[r²SCAN+SOC] MgPt3 (space group Pm-3m), (111) surface, 6.8 Å film: work function = 5.0 eV
[r²SCAN] cubic MgNi2Sb (110) surface (space group Fm-3m, cubic), film 10.8 angstroms in thickness: work function = 4.1 eV
[TM] YZn3, (001) surface slab, approximately 10 Å thick, with Hg on the outermost Zn sites: work function = 3.6 eV
[PBEsol] hexagonal Zr4SiC2P (11-20) surface (space group P-6m2, hexagonal), film 6.7 angstroms in thickness: work function = 3.2 eV
[r²SCAN] tetragonal Hf4NiSi (101) surface (space group P4/mcc, tetragonal), film 4.0 angstroms in thickness: work function = 3.9 eV
[r²SCAN] IrCoCuAl, (110) film, about 8 Å thick (remark: doubtful): work function = 4.9 eV
[LDA] tetragonal CaNiSiGe2 (100) surface (space group I4mm, tetragonal), film 8.4 angstroms in thickness: work function = 4.2 eV
[LDA] hexagonal Hf4InC2Sb (11-20) surface (space group P-6m2, hexagonal), film 8.3 angstroms in thickness: work function = 3.6 eV
[r²SCAN] hexagonal BaCu2In (10-10) surface (space group P63/mmc, hexagonal), film 7.8 angstroms in thickness: work function = 2.9 eV
[PBEsol] tetragonal Sc2IrO6 (001) surface (space group P42/mnm, tetragonal), film 9.3 angstroms in thickness: work function = 3.9 eV
[HSE06] CoPt4, (10-11) surface slab, thickness ≈ 7 Å, indexed as {733} in the underlying cubic cell, Ni substituted for the outermost Pt (remark: doubtful): work function = 4.8 eV
[optB88-vdW] Sr2PdCuAs4, (110) surface slab, thickness: approx. 8 Å, indexing: ordered cell, substitution: Ni for outermost Pd: work function = 3.9 eV
[PBEsol] hexagonal HfN (10-10) surface (space group P63/mmc, hexagonal), film 8.1 angstroms in thickness: work function = 3.8 eV [experimental value: HfN (Fm-3m): work function = 3.7 eV]
[PBEsol] tetragonal CaNiGe (100) surface (space group P4/nmm, tetragonal), film 12.4 angstroms in thickness: work function = 3.3 eV
[AM05] CaGa2Sn (space group Pnma), (100) surface, 10.7 Å film: work function = 3.3 eV
[r²SCAN+SOC] tetragonal Y4RuCu3 (110) surface (space group P4/mmm, tetragonal), film 7.2 angstroms in thickness: work function = 3.4 eV
[PBEsol] hexagonal Sc2SbTe (11-20) surface (space group P63/mmc, hexagonal), film 8.2 angstroms in thickness: work function = 4.0 eV
[r²SCAN] monoclinic Sc2Mn2Ga2C (100) surface (space group C2/m, monoclinic), film 4.3 angstroms in thickness: work function = 3.8 eV
[r²SCAN] Sc2Co2Si (space group Immm), (100) surface, 7.5 Å film: work function = 3.7 eV
[HSE06] trigonal MnHfSb2 (10-10) surface (space group P-3m1, trigonal), film 13.7 angstroms in thickness (remark: doubtful): work function = 4.8 eV
[rev-vdW-DF2] BaCuSe2, (001) surface slab, film thickness ~9 Å, plane indexed on the ordered lattice: work function = 5.0 eV
[r²SCAN] Ti5Zn4Al (space group P4/mmm), (101) surface, 8.3 Å film: work function = 4.0 eV
[PBEsol] cubic TiIrZn2 (110) surface (space group F-43m, cubic), film 6.5 angstroms in thickness (remark: doubtful: the cell's symmetry or starting geometry may have kept it from a lower structure): work function = 4.5 eV
[HISS+SOC] tetragonal V3Te2 (space group I4/mmm, tetragonal), nanosheet, thickness 1 layer: work function = 4.1 eV